First-principles data

PdCo4Fe (P3m1) / TASK / density of states within about 0.2 eV of the Fermi level 0.798 states/eV per atom / spin polarisation near the Fermi level -69.19 % / largest spin moment on one atom 2.981 μB
Ca6S5Se (C2/m), under 2 GPa pressure / HSE06 hybrid DFT / calculated smallest direct gap 3.926 eV